crystal  case  method  remark  result
polar orthorhombic (Pca21) Hf0.5Zr0.5O2 with Se on 3.12% of the anion sites  stress-free, single Hf16Zr16O62Se2 special quasirandom structure, lowest-barrier path found without constraints for polarization reversal in 32 formula units  r²SCAN+rVV10  not checked against measurements; the path passes a structure below both polar states  barrier height for polarization switching 26.0 meV per formula unit
Ce-doped polar orthorhombic ZrO2 (Pca2₁) with Ce on 12.5% of cation sites  Zr28Ce4O64 SQS (one configuration), (001) film strained biaxially by -2%, collective polarization reversal with role reversal of polar and spacer layers  GGA-PBEsol  not checked against measurements  barrier height for polarization switching 19.9 meV per formula unit; energy of the switched state relative to the initial state, with the dopant sites unchanged 6.4 meV per formula unit; Ps = ΔP/2 along the c axis 52.4 μC cm⁻²
polar orthorhombic (Pca21) Hf0.25Zr0.75O2 with Ba on 6.25% of the cation sites and compensating vacancies on 3.12% of the O sites  stress-free, one quasi-random Zr23Hf7Ba2O62 cell, lowest unconstrained path found for polarization reversal in 32 formula units  HSE06 on r²SCAN+rVV10 geometries  not checked against measurements  barrier height for polarization switching 32.4 meV per formula unit